DFT results

Task: estimate the r2SCAN+rVV10 with HSE06 band edges result for ScAl3(100) [Pm-3m] on top of CaSnO3(010) [Pnma] (remark: this method failed a lab check: a barrier's change between two metals on one substrate).
Answer: n-type Schottky barrier height 0.682 eV and p-type Schottky barrier height 3.53 eV

Q: What does r2SCAN+rVV10 give for Fm-3m NiSi2(111) on P63mc ZnO(0001)A (remark: this method failed a lab check: work of separation)?
A: The work of separation is 2.22 J/m2.

Q: What does r2SCAN+rVV10 give for SrO(100) [Fm-3m] covered by NbN(10-10) [P-6m2]?
A: The shortest film–substrate distance is 2.85 angstrom and the dipole potential step across the interface is 1.63 eV.

Q: What does DFT-r2SCAN give for Ho on top of BeTe(110)?
A: The interface energy is -2.17 J/m2.

Task: estimate the HSE06+SOC result for a GaP0.0625As0.9375/AlAs heterostructure grown on GaAs0.1875P0.8125(001).
Answer: conduction band lineup (second layer measured from the first layer) -0.411 eV, valence band lineup (first layer measured from the second layer) 0.580 eV, calculated band gap of the first layer 1.52 eV and calculated band gap of the second layer 1.69 eV

Q: What does r2SCAN+rVV10 with HSE06 band edges give for Ga2O3(100) [C2/m]/MnO2(110) [P42/mnm]?
A: The valence band lineup (film measured from the substrate) is 0.384 eV and the conduction band lineup (film measured from the substrate) is 2.78 eV.

Q: What does r2SCAN+rVV10 give for K2Se(110) [Fm-3m] covered by RbI(100) [Fm-3m]?
A: The work of separation is 0.348 J/m2, the shortest film–substrate distance is 3.39 angstrom and the dipole potential step across the interface is 0.107 eV.

Q: What does r2SCAN+rVV10 give for Pnma Ni2Ge(001) on P63mc GaN(11-20)?
A: The shortest film–substrate distance is 1.92 angstrom and the dipole potential step across the interface is 0.187 eV.

Q: What does DFT-r2SCAN give for Zr2Ta2GaB6(10-13) surface in P-6m2?
A: The surface energy σ is 2.72 J/m2.

Task: estimate the r2SCAN+rVV10 result for Al4SiC4(10-10) [P63mc] covered by MoSi2(001) [I4/mmm] (remark: this method failed a lab check: work of separation).
Answer: work of separation 2.41 J/m2

Task: estimate the HSE06+SOC result for In0.375Ga0.625As/In0.1875Al0.8125As on In0.25Ga0.75As(001).
Answer: conduction band lineup (second layer measured from the first layer) 0.672 eV, valence band lineup (first layer measured from the second layer) 0.506 eV, calculated band gap of the first layer 0.770 eV and calculated band gap of the second layer 1.95 eV

Task: estimate the r2SCAN+rVV10 result for ScTaO4(110) [P2/c] covered by NdN(100) [Fm-3m].
Answer: work of separation 1.04 J/m2, shortest film–substrate distance 2.02 angstrom and dipole potential step across the interface -1.21 eV

Task: estimate the HSE06 with r2SCAN's spin-orbit shift result for the WTeS/PtTe2 vdW heterojunction.
Answer: calculated band gap of the bottom layer 0.646 eV and calculated band gap of the top layer 1.65 eV

Q: What does r2SCAN+rVV10 with HSE06 band edges give for BaTiO3(110) [P4mm]/BiScO3(010) [Cc]?
A: The valence band lineup (film measured from the substrate) is -0.238 eV and the conduction band lineup (film measured from the substrate) is -0.540 eV.

Q: What does DFT-r2SCAN give for Ca3MgHf3ZrO12 in P1?
A: The calculated energy gap is 4.85 eV.

Task: estimate the r2SCAN+rVV10 with HSE06 band edges result for Ge(111) [Fd-3m]/V2O5(001) [P21/m].
Answer: valence band lineup (film measured from the substrate) 2.57 eV and conduction band lineup (film measured from the substrate) 0.403 eV

Q: What does r2SCAN+rVV10 give for Fm-3m Ag(111) on Fm-3m DyH2(111)?
A: The work of separation is 1.59 J/m2, the shortest film–substrate distance is 2.16 angstrom and the contact potential across the interface is 1.54 eV.

Task: estimate the DFT-r2SCAN result for ScAlO3 in P63/mmc.
Answer: formation energy -3.56 eV/atom

Q: What does DFT-r2SCAN give for BaLaFe2O5 in P4/mmm?
A: The theoretical density is 6.36 g/cm3, the energy relative to the most stable decomposition products is 48 meV atom⁻¹ and the cohesive energy (E_coh) is 5.79 eV/atom.

Q: What does r2SCAN+rVV10 give for P21/m MoTe2(001) on F-43m ZnTe(100), fit 2?
A: The shortest film–substrate distance is 2.85 angstrom and the dipole potential step across the interface is -0.383 eV.

Q: What does r2SCAN+rVV10 give for MgS(100) [Fm-3m] covered by NaF(100) [Fm-3m]?
A: The work of separation is 0.318 J/m2, the shortest film–substrate distance is 2.08 angstrom and the dipole potential step across the interface is -2.17 eV.

Task: estimate the r2SCAN+rVV10 result for Fm-3m LiF(100) on R-3 CaSnO3(10-14).
Answer: work of separation 0.641 J/m2, shortest film–substrate distance 1.86 angstrom and dipole potential step across the interface -1.14 eV

Q: What does r2SCAN+rVV10 give for Pm-3m YZn(100) on I-42m Cu2CdSnS4(001) (remark: this method failed a lab check: work of separation)?
A: The work of separation is 3.44 J/m2.

Task: estimate the HSE06+SOC result for an Al0.9375In0.0625As/Al0.1875Ga0.8125As0.0625Sb0.9375 heterostructure grown on InP(001).
Answer: conduction band lineup (second layer measured from the first layer) 0.278 eV, valence band lineup (first layer measured from the second layer) -1.12 eV, calculated band gap of the first layer 1.66 eV and calculated band gap of the second layer 0.817 eV